DFT results

With r²SCAN, we obtain for Mg impurity at the Σ9 (114)[1-10] symmetric tilt grain boundary in face-centered cubic Cu (solute coverage of one atom per 1.08 nm²) (remark: not checked against measurements) a free-surface segregation energy from a substitutional site in bulk Cu (negative if bound) (solute at its most stable site on either fracture surface) of -0.79 eV.